First-principles data

F-precovered Ru(0001) (11.8 × 10¹⁴ F cm⁻²): N₂* → 2 N*, lateral cell area: 1.02 nm² by harmonic transition-state theory on r2SCAN+rVV10//rev-vdW-DF2 (remark: the same calculation in rev-vdW-DF2 missed its lab check on clean surfaces' barriers) → log10(kf/s⁻¹) at 200 °C -22.5, log10(kf/s⁻¹) at 300 °C -16.5, log10(kf/s⁻¹) at 400 °C -12.3, log10 of the reverse rate constant in s⁻¹ at 300 °C, per site at unit coverages -13.1, decadic logarithm of the reactive sticking coefficient at 300 °C in the absence of blocking by the layer -29.2
CHCHCHCHCH* → CHCHCCHCH* + H* on Ni(111) by harmonic transition-state theory on r2SCAN+rVV10//rev-vdW-DF2 (remark: the same calculation in rev-vdW-DF2 missed its lab check on barriers) → log10(kf/s⁻¹) at 200 °C 11.8, log10(kf/s⁻¹) at 300 °C 12.1, log10(kf/s⁻¹) at 400 °C 12.2, log10 of the reverse rate constant in s⁻¹ at 300 °C, per site at unit coverages 8.7
the reaction AlH3Cl* → AlH2Cl* + H* on Al-terminated Al3Ta(110) by harmonic transition-state theory on r2SCAN+rVV10//rev-vdW-DF2 (remark: the same calculation in rev-vdW-DF2 missed its lab check on barriers) → log10(kf/s⁻¹) at 200 °C 11.2, log10(kf/s⁻¹) at 300 °C 11.6, log10(kf/s⁻¹) at 400 °C 11.9, log10 of the reverse rate constant in s⁻¹ at 300 °C, per site at unit coverages 12.0
dissociation of adsorbed CHNH₂ into adsorbed CHNH and H on the Al/Ir-terminated IrAl(110) surface by harmonic transition-state theory on RPBE//rev-vdW-DF2 → log10(kf/s⁻¹) at 200 °C 3.2, log10(kf/s⁻¹) at 300 °C 4.8, log10(kf/s⁻¹) at 400 °C 5.9, log10 of the reverse rate constant in s⁻¹ at 300 °C, per site at unit coverages 4.0
reaction Ni(tmeda)Cl2* → Ni(tmeda)Cl* + Cl* on Ni/Si-terminated NiSi(111), tmeda: tetramethylethylenediamine by harmonic transition-state theory on r2SCAN+rVV10//rev-vdW-DF2 (remark: the same calculation in rev-vdW-DF2 missed its lab check on barriers; may be bound too weakly, as this method favours another spin; it probably has a faster way to split; further bonds break past the saddle) → log10(kf/s⁻¹) at 200 °C 10.8, log10(kf/s⁻¹) at 300 °C 11.1, log10(kf/s⁻¹) at 400 °C 11.3, log10 of the reverse rate constant in s⁻¹ at 300 °C, per site at unit coverages -5.2, log10 of the probability of reaction per surface impingement from the gas at 300 °C 0.0
dissociation of adsorbed Al(CH₃CH(CH₃)O)Cl into adsorbed AlCl and CH₃CH(CH₃)O on Al-terminated Al₃Ti(110) by harmonic transition-state theory on RPBE//rev-vdW-DF2 (remark: the saddle has no imaginary mode on a rigid slab) → log10(kf/s⁻¹) at 200 °C 5.0, log10(kf/s⁻¹) at 300 °C 6.4, log10(kf/s⁻¹) at 400 °C 7.3, log10 of the reverse rate constant in s⁻¹ at 300 °C, per site at unit coverages 10.0
the reaction SiCl* → Cl* + Si* on Ni-terminated δ-Ni2Si(100) (axes b < a < c) by harmonic transition-state theory on rev-vdW-DF2 (remark: this method missed its lab check on barriers; the saddle is mainly another motion than the bond's breaking) → log10(kf/s⁻¹) at 200 °C 8.9, log10(kf/s⁻¹) at 300 °C 9.5, log10(kf/s⁻¹) at 400 °C 9.9
reaction Mo((CH3)3CN)2Cl2* + Zn* → Mo((CH3)3CN)2Cl* + ZnCl* on Mo(110) by harmonic transition-state theory on r2SCAN+rVV10//rev-vdW-DF2 (remark: the same calculation in rev-vdW-DF2 missed its lab check on barriers) → base-10 logarithm of the per-site forward rate constant in s⁻¹ at 200 °C and unit coverages 7.1, base-10 logarithm of the per-site forward rate constant in s⁻¹ at 300 °C and unit coverages 8.2, base-10 logarithm of the per-site forward rate constant in s⁻¹ at 400 °C and unit coverages 9.0, log10 of the reverse rate constant in s⁻¹ at 300 °C, per site at unit coverages 11.5
hydrogen transfer from adsorbed CNH₂ to the N-terminated ε-TaN(101̄1) surface to form adsorbed CNH by harmonic transition-state theory on RPBE//rev-vdW-DF2 → log10(kf/s⁻¹) at 200 °C 1.6, log10(kf/s⁻¹) at 300 °C 3.5, log10(kf/s⁻¹) at 400 °C 4.9, log10 of the reverse rate constant in s⁻¹ at 300 °C, per site at unit coverages -1.9
scission of RhI* into Rh* and I* on a RhAl(110) surface exposing both Al and Rh by harmonic transition-state theory on RPBE//rev-vdW-DF2 → log10(kf/s⁻¹) at 200 °C 9.1, log10(kf/s⁻¹) at 300 °C 9.6, log10(kf/s⁻¹) at 400 °C 10.0, log10 of the reverse rate constant in s⁻¹ at 300 °C, per site at unit coverages 9.9
the reaction CH2CC* → CHCC* + H* on Al/Ni-terminated NiAl(110) by harmonic transition-state theory on optB88-vdW//rev-vdW-DF2 (remark: the same calculation in rev-vdW-DF2 missed its lab check on barriers) → log10(kf/s⁻¹) at 200 °C 0.6, log10(kf/s⁻¹) at 300 °C 2.8, log10(kf/s⁻¹) at 400 °C 4.4, log10 of the reverse rate constant in s⁻¹ at 300 °C, per site at unit coverages 5.9
reaction CH₂CO* + O* → CHCO* + OH* on the Ir(111) surface by harmonic transition-state theory on optB88-vdW//rev-vdW-DF2 (remark: the same calculation in rev-vdW-DF2 missed its lab check on barriers) → base-10 logarithm of the per-site forward rate constant in s⁻¹ at 200 °C and unit coverages 2.3, base-10 logarithm of the per-site forward rate constant in s⁻¹ at 300 °C and unit coverages 4.3, base-10 logarithm of the per-site forward rate constant in s⁻¹ at 400 °C and unit coverages 5.8, log10 of the reverse rate constant in s⁻¹ at 300 °C, per site at unit coverages 3.6
dissociation of adsorbed CH₂NH into adsorbed CH₂N and an adsorbed H atom on Al-terminated γ-TiAl(110) by harmonic transition-state theory on RPBE//rev-vdW-DF2 → log10(kf/s⁻¹) at 200 °C 10.0, log10(kf/s⁻¹) at 300 °C 10.6, log10(kf/s⁻¹) at 400 °C 11.1, log10 of the reverse rate constant in s⁻¹ at 300 °C, per site at unit coverages 0.6, log10 of the probability of reaction per surface impingement from the gas at 300 °C -1.4
SiHCl₃* → SiHCl₂* + Cl* on the Mo/Si-terminated (110) surface of tetragonal MoSi₂ by harmonic transition-state theory on rev-vdW-DF2 (remark: this method missed its lab check on barriers) → log10(kf/s⁻¹) at 200 °C 10.8, log10(kf/s⁻¹) at 300 °C 11.1, log10(kf/s⁻¹) at 400 °C 11.4, log10 of the reverse rate constant in s⁻¹ at 300 °C, per site at unit coverages 8.8, log10 of the probability of reaction per surface impingement from the gas at 300 °C 0.0
reaction Cu(cyclo[CCHCHCHCH])(P(CH3)3)* → Cu(P(CH3)3)* + cyclo[CCHCHCHCH]* on Cu(111) by harmonic transition-state theory on rev-vdW-DF2 (remark: this method missed its lab check on barriers) → log10(kf/s⁻¹) at 200 °C 4.5, log10(kf/s⁻¹) at 300 °C 6.1, log10(kf/s⁻¹) at 400 °C 7.3, log10 of the reverse rate constant in s⁻¹ at 300 °C, per site at unit coverages 13.1
Ti(NH₂)(HI)* dissociation into Ti(NH₂)* and HI* on the N/Ti-terminated TiN(100) surface by harmonic transition-state theory on optB88-vdW//rev-vdW-DF2 (remark: the same calculation in rev-vdW-DF2 missed its lab check on barriers) → log10(kf/s⁻¹) at 200 °C 6.0, log10(kf/s⁻¹) at 300 °C 7.3, log10(kf/s⁻¹) at 400 °C 8.3